formula & symmetry & case & functional & calculated energy band gap [eV] \\
\hline
CoPt2Ni4 & C2/m, no. 12 & - & HSE06 & 0.0 \\
CsHBr2 & I4/mcm, no. 140 & - & PBEsol & 4.6 \\
SrYSe2F & P4/nmm, no. 129 & - & HSE06 & 0.8 \\
Fe3Ga & - & (10-10) film, about 13 Å thick, with Ni for the outermost Fe & HSE06 & 0.0 \\
Ba2Ta2O7 & C2/m, no. 12 & (110) face, 18.6 Å film & HSE06 & 5.4 \\
Fe2P-type Pt2Ge & P-62m, no. 189 & - & HSE06 & 0.0 \\
Zr2N2O & C2/m, no. 12 & (110) face, 11.7 Å film & vdW-DF2 & 1.7 \\
Hf4Ti2Si3Ge & Cm, no. 8 & - & r2SCAN & 0.0 \\
YAuSi & P-6m2, no. 187 & - & LDA & 0.0 \\
PtSe2Br2 & C2/m, no. 12 & 2D sheet, 2 layers & rVV10 & 0.8 \\
MgNi2In & P63/mmc, no. 194 & (10-10) face, 7.4 Å film & HSE06 & 0.0 \\
MgCd2HgTe4 & - & slab cut parallel to the (11-20) plane, about 9 Å thick & PBEsol & 1.3 \\
HfTiNbSn & - & slab cut parallel to the (110) plane, about 12 Å thick & HSE06 & 0.0 \\
Ru6Pt & R-3m, no. 166 & (0001) face, 15.4 Å film & HSE06 & 0.0 \\
CaCo2SiP & I4mm, no. 107 & (100) face, 3.8 Å film & HSE06 & 0.0 \\
SnSeTe & C2/m & (110) surface, 11.4 Å film & HSE12s+SOC & 0.0 \\